First-principles data

1. (101) surface of α-cristobalite SiO2 with 4.9 Q³ silanols/nm², band of the skeletal bend at CH bonded to two C and O (mixed with the rock of CH3 bonded to C; skeletal bend at Hf bonded to two Cl and three O; 2 modes per cell) at the reacting site after the step O-HfCl3* + iPrOH → O-HfCl2(OiPr)* + HCl (earlier: HfCl4 binds at O-H and loses Cl as HCl), 1.6 nm² cell: r2SCAN+rVV10 (remark: such values missed their lab check in r2SCAN+rVV10; the product may have lower forms) min. harmonic freq. in the band 437 1/cm, highest harmonic normal-mode frequency within the band 469 1/cm, ω_harm for an E-field along the surface normal 469 1/cm, harmonic frequency for in-plane polarization 450 1/cm
2. β-Ga2O3 [C2/m], Br on O's site, on the O site with 3 Ga neighbours at a mean 1.91 Å, net spin 1 μB at charge +2 and 0 μB at charge +1: HISS (remark: one charge is never the lowest (negative U); the carrier changes its orbital on the way; the host also self-traps holes; such barriers missed their lab check, and real ones can be far lower) ΔE_b for h⁺ capture (Marcus), initial charge state +1 0.08 eV
3. amorphous In-Ga-Zn-O (In:Ga:Zn = 1:2:1), Ga atom (with a share of the trapped electrons; neighbours O at 1.92, 1.92 and 1.99 Å; nearest metal In at 2.72 Å; 2.61 Å from the defect) at interstitial H (charge -1; as a hydroxyl; nearest metals Ga at 2.3 Å, Ga at 2.4 Å, In at 2.5 Å, Ga at 2.6 Å and In at 2.9 Å): LAK ΔSCF on r2SCAN geometries (remark: not checked against measurements; a learned potential made the glass; metals trap two of the electrons, and in HSE06 such forms are almost never as stable as charge +1; includes a lasting rearrangement of the glass; without the cell's charged background, about 0.2 eV higher per unit of positive charge) Ga 2p core-level shift (CLS) from the mean Ga binding energy in the pristine film -0.03 eV
4. Ni diffusion along the Σ5(310)[001] STGB in fcc Rh: DFT-PBEsol (remark: the same calculation in r2SCAN missed its lab check) energy change on segregation from the lowest-energy site in bulk Rh (negative if energetically favourable) -0.22 eV
5. gaseous YCl2(SMe), name: dichloro(methanethiolato)yttrium: binary-encounter-Bethe (BEB) theory on G0W0 levels//ωB97X-D3(BJ) (remark: not checked against measurements) electron-impact total ionization cross section (TICS) at 10 eV 0.109 Å², electron-impact total ionization cross section (TICS) at 12 eV 0.932 Å², electron-impact total ionization cross section (TICS) at 15 eV 3.87 Å², electron-impact total ionization cross section (TICS) at 20 eV 8.42 Å², electron-impact total ionization cross section (TICS) at 30 eV 14.1 Å², electron-impact total ionization cross section (TICS) at 50 eV 18.1 Å²
6. indium gallium oxide (amorphous, 1 In per 1 Ga), O atom (bonded to 2 In and 1 Ga; 2.69 Å from the defect) (the higher in coupling of 2 such) at an O vacancy holding two H (charge 0; as two H on metals; the missing O was bonded to 3 In and 1 Ga; nearest metals In at 1.9 Å, In at 2.1 Å, Ga at 2.4 Å, In at 2.5 Å and In at 3.9 Å): DFT-r2SCAN (remark: such values missed their lab check; a learned potential made the glass) nuclear quadrupole coupling constant C_Q of ¹⁷O 4.45 MHz, quadrupole asymmetry parameter η 0.87
7. MoP [P-6m2], N_i diffusion: DFT-r2SCAN (remark: not checked against measurements) migration barrier for 3D diffusion without ZPE correction 2.48 eV, migration energy for three-dimensional diffusion including zero-point energy 2.43 eV
8. Ni2Si [Pnma], Ar trapped at a vacancy of Si, Ar next to 10 Ni and 2 Si: RPBE on rescaled r2SCAN geometries (remark: not checked against measurements; the whole cell distorts with the interstitial, so it may depend much on the cell's size; the small cell strains the interstitial, raising its energy) ZPE-uncorrected E_bind(Ar_i–vacancy) with attraction taken as positive 4.39 eV, Ar–vacancy binding energy (relative to interstitial Ar, positive for attraction, with r2SCAN ZPE correction) 4.39 eV
9. non-crystalline ZrO2 layer over a non-crystalline SiO2 underlayer, O atom (bonded to 3 Zr at 2.00 to 2.39 Å; 1.6 Å from the defect's centre; 2.0 Å into the amorphous ZrO2 from the interface) at an O vacancy (charge +1; spin moment 1 μB; 2.8 Å into the amorphous ZrO2 from the interface) in a stack: PBEsol ΔSCF on HSE06 geometries (remark: atoms' shifts narrowly missed their lab check; one small model of the interface; the mean of any spin-split line; includes a wider rearrangement of the stack; atoms move off their sites) E_B(O 1s, with defect) − E_B(O 1s, same atom without defect) -0.26 eV
10. Si3H8(ads) → SiH3SiH2(ads) + SiH3(ads) on Si-terminated TiSi2(111) (C54 phase) precovered with 1.7×10¹⁴ C6H6 per cm², 1.82 nm² cell: RPBE//rev-vdW-DF2 (remark: not checked against measurements; a pose with a barely broken bond is lower; an adsorbed state may be short-lived; it may split as it lands) reaction energy for separately adsorbed reactants and products -0.34 eV
11. W2C [P-31m], vacancy-mediated Sc diffusion, on W's site, paired with a vacancy of W, rich limits set by the pure elements or spontaneous vacancies, ignoring other compounds: PBEsol on r2SCAN geometries (remark: the same calculation in r2SCAN missed its lab check; diffusion in real samples may be far faster) Q with thermal equilibrium vacancies (W-rich limit) 5.08 eV, Q with thermal equilibrium vacancies (C-rich limit) 4.97 eV
12. zb-Al0.75Sc0.25N:Mg,Zr with Mg on 8.33% and Zr on 8.33% of cation sites, stress-free, one quasi-random Al28Sc12Zr4Mg4N48 cell: DFT-r2SCAN (remark: not checked against measurements) unit-cell parameter a 4.576 angstrom
13. reaction AlH(EtCp)* → AlH* + (EtCp)* on Al/Ru-terminated RuAl(110): rev-vdW-DF2 (remark: this method missed its lab check; an adsorbate's ring lies on the surface, and has nearly left its metal) activation energy from the adsorbed reactant 0.56 eV
14. diamond cubic Si, pair made of Sn on a lattice site and an interstitial Ni atom (Sn_Si–Ni_i), charge +1, spin 1/2, about Cs symmetry, nucleus: Si with 1 Ni at 2.26 Å and 4 Si at 2.34 to 2.47 Å, 2.26 Å from the atom with the most spin: PBEsol on HSE06 geometries (remark: sensitive to the k-mesh) atomic spin population (Voronoi partitioning) 0.038 electrons
15. ZnTe [F-43m], Pb-on-Zn substitution (PbZn), with the pure elements as reservoirs: rev-vdW-DF2 with HSE06 band edges (remark: not checked against measurements) formation energy ΔE_f with the Fermi level at the center of the bandgap 1.64 eV, favored charge state for the Fermi level at the gap center 0.00 e
16. Y,W-codoped polar orthorhombic ZrO2 (Pca2₁) with 12.5% Y and 6.25% W on the cation sites, stress-free, one quasi-random Zr26Y4W2O64 cell: HSE06 on r2SCAN+rVV10 geometries (remark: not checked against measurements) theoretical electronic band gap (counting any defect levels) 3.8 eV
17. single Ti adatom on a free-standing WSe2 (2H) monolayer at 2% biaxial compression: rev-vdW-DF2 (remark: the same atoms are lower as another defect; not checked against measurements) E_f^0 referenced to hcp titanium 3.63 eV
18. N diffusion along the Σ3(112)[1-10] symmetric tilt GB in fcc Ir: RPBE (remark: the same calculation in r2SCAN missed its lab check) energy change on segregation from the lowest-energy site in bulk Ir (negative if energetically favourable) -0.59 eV
19. reaction Ni(iPr-dad)2* + O* → Ni(CH3CH(CH3)NCHCHNC(CH3)CH3)(iPr-dad)* + OH* on Ni(111), iPr-dad: 1,4-diisopropyl-1,4-diazabutadiene: RPBE//rev-vdW-DF2 (remark: this method puts whole depositions too far uphill; close to its periodic image, so may depend on the cell's size) reaction energy for separately adsorbed reactants and products -0.40 eV
20. antipolar orthorhombic (Pbca) HfO2 with Gd on 6.25% of the cation sites and compensating vacancies on 1.56% of the O sites, clamped to the polar phase's (001) plane at +2% biaxial strain, in its own lowest orientation, one quasi-random Hf30Gd2O63 cell: DFT (LDA) (remark: not checked against measurements) pseudocubic lattice parameter, shortest axis 4.906 angstrom, b_pc (a_pc ≤ b_pc ≤ c_pc) 5.095 angstrom, largest pseudocubic lattice parameter 5.303 angstrom
21. amine-functionalized monoclinic HfO2(001) bearing 3.8 bridging NH2 and 3.8 bridging OH groups per square nanometer, O atom (bonded to Ru; one of 3 alike) of intact adsorbed RuO4, coverage 0.95 per nm²: PBEsol ΔSCF on r2SCAN+rVV10 geometries (remark: its lab check passed, but had no case like this; the surface is metastable, as it has a lower form; less sure, as electrons probably drifted into a level that the hole pulls down) binding energy E_b of the oxygen 1s level with respect to the vacuum level of the surface without adsorbates (calibrated to one measured line) 536.42 eV, O 1s chemical shift referenced to the substrate's own O 1s line 1.60 eV
22. cubic In2O3, Tc-on-In substitution (TcIn), on the In site with 6 O neighbours at a mean 2.18 Å, net spin 2 μB at charge +2 and 3 μB at charge +1, in a metastable form at charge +2: HISS generalized coordinate change ΔQ, charge states +2/+1 1.75 amu^½ Å, peak atomic displacement for the +2/+1 charge-state pair 0.14 angstrom
23. buckled-dimer Si0.5Ge0.5(100)p(2×2) surface without adsorbates, Cl atom (bonded to Ta; Cl-Ta 2.25 Å) of intact adsorbed TaCl5, coverage 0.82 per nm²: HSE06 ΔSCF on r2SCAN+rVV10 geometries (remark: its lab check passed, but had no case like this; one random arrangement of the alloy; partly dissociated, with a bond stretched by over 18%; less sure, as electrons probably drifted into a level that the hole pulls down) binding energy E_b of the chlorine 2p3/2 level with respect to the vacuum level of the surface without adsorbates (calibrated to one measured line) 204.76 eV
24. oxidation of the Si-Si bond in the silicon cluster model Si(SiH3)(OH)2-SiH3 by H2O2 in aqueous solution, 2 further explicit waters, etchant at 1 mol/L, multistep oxidation: r2SCAN-D4/SMD//B3LYP-D4 (remark: this method missed its lab check; in ωB97M-V/SMD it lies below a neighboring minimum, so is no barrier from that side) Gibbs energy change at 25 °C on going from the separated reactants to transition state 1 (Si-O formation accompanied by 2 H transfers) 58.5 kJ/mol, relative Gibbs energy of TS2 (hydrogen transfer, 25 °C, separated reactants as zero) 58.2 kJ/mol